DFT results

Calculations on R-Nb2O5 with r2SCAN yield a magnetic moment of 0.00 Bohr magnetons per atom. With r2SCAN+rVV10, we obtain for ZnV2O6 (Pbcn) a magnetic moment of 0.00 Bohr magnetons per atom. Calculations on As1 Co1 (I4/mmm, tetragonal) with r2SCAN+rVV10 yield a magnetic moment of 0.00 Bohr magnetons per atom. Calculations on Be1 Co4 Pd6 Pt4 (I4/mmm, tetragonal) with PBEsol (remark: the magnetic order is undecided) yield a magnetic moment of 0.61 Bohr magnetons per atom. With r2SCAN+rVV10, we obtain for ZrNbCo4Sn2 (P4/mmm) a magnetic moment of 0.62 Bohr magnetons per atom. With r2SCAN+rVV10, we obtain for O1 Se1 Te1 (P-1, triclinic) a magnetic moment of 0.00 Bohr magnetons per atom. With r2SCAN, we obtain for MgTa2Mn (C2/m) a magnetic moment of 0.00 Bohr magnetons per atom. With r2SCAN+rVV10, we obtain for Ir1 O5 W1 (Pnma, orthorhombic) (remark: the magnetic order is undecided) a magnetic moment of 0.04 Bohr magnetons per atom. Calculations on Fe1 Mn1 O6 Yb2 (P21/c, monoclinic) with r2SCAN (remark: the magnetic order is undecided) yield a magnetic moment of 0.20 Bohr magnetons per atom. Calculations on Ni2 Y1 (P63/mmc, hexagonal) with r2SCAN yield a magnetic moment of 0.00 Bohr magnetons per atom. With r2SCAN+rVV10, we obtain for Cu2 Hf1 Mn1 S4 (Pm, monoclinic) a magnetic moment of 0.00 Bohr magnetons per atom. With r2SCAN, we obtain for Mg5 O6 V1 (R-3m, rhombohedral) a magnetic moment of 0.00 Bohr magnetons per atom.